First-principles data

formula & space group & case & theory & r_min(Li–N), charge state q = +4 [angstrom] & off-center displacement of Li (charge state +4) [angstrom] & r_min(Li–N), charge state q = +1 [angstrom] & off-center displacement of Li (charge state +1) [angstrom] & r_min(Li–N), charge state q = 0 [angstrom] & off-center displacement of Li (charge state 0) [angstrom] \\
\hline
ordered In0.125Al0.875N & Cm, No. 8 & Li replacing In (LiIn), chemically ordered alloy & hybrid DFT (HSE06) & 1.81 & 1.06 & 1.90 & 0.09 & 1.87 & 0.20 \\